{"formula": "Cs2LiAlH6", "sg": "Fm-3m", "xc": "SevenNet-0+D3(BJ) (machine-learned potential)", "shear modulus (VRH average) [GPa]": 7.27, "VRH-averaged elastic modulus E [GPa]": 20.02, "elastic constant C11 [GPa]": 28.39, "elastic constant C12 [GPa]": 26.11, "elastic constant C44 [GPa]": 19.13, "isotropic Poisson ratio (VRH)": 0.376}
{"formula": "Sr2Au2Bi", "sg": "P4/mbm", "xc": "GGA-PBEsol", "DOS near E_F (about ±0.4 eV) [states/eV per atom]": 0.522}
{"formula": "HfTa2WSi2", "sg": "Fmm2, No. 42", "case": "Ge on the Si site, on 1 of 12 sublattice sites", "xc": "HSE12s", "DOS near E_F (about ±0.4 eV) [states/eV per atom]": 0.462}
{"formula": "Ca2Cr3O8", "sg": "C2/m", "case": "(110) surface, 15.3 Å film", "xc": "GGA-PBEsol", "electron work function [eV]": 4.1}
{"formula": "Nb2W2Mo3", "sg": "C2/m, No. 12", "case": "(100) surface plane, 14.9 Å thick film", "xc": "r2SCAN meta-GGA", "electron work function [eV]": 3.9}
{"formula": "Ag2CdSiSeTe3", "sg": "Cm, No. 8", "xc": "r2SCAN+D3(BJ)", "remark": "doubtful: it includes the strain energy of another functional's geometry", "enthalpy of formation [eV/atom]": -0.2}
{"formula": "MgScZnIn", "sg": "F-43m, No. 216", "xc": "PET-OMat-S (machine-learned potential)", "lowest ω_opt(Γ) (< 0 if imaginary) [cm⁻¹]": 106.2}
{"formula": "PtPdNi6", "sg": "Pmm2", "xc": "PET-OMat-S (machine-learned potential)", "V/N [A^3/atom]": 12}
{"formula": "CsK2AsO4", "sg": "I-42m, No. 121", "case": "(100) surface plane, 9.6 Å thick film", "xc": "HSE03", "IP [eV]": 6.1}
{"formula": "NaICl2", "sg": "R-3m", "case": "Te substituting for I, 1 in 7", "xc": "DD-PBE0", "theoretical gap between the highest occupied and lowest unoccupied levels [eV]": 2.302, "net μ_spin per cell [μB]": 1, "maximum local spin moment [μB]": 0.619}
{"formula": "V5GaGe2", "sg": "I4/mcm, No. 140", "xc": "PET-MAD-S 1.6 (machine-learned potential)", "enthalpy of formation [eV/atom]": -0.4}
{"formula": "Ta2Co3Au2", "sg": "R-3m", "case": "(0001) surface, 6.6 Å film", "xc": "EAM (force field)", "surface energy σ [J/m²]": 0.7}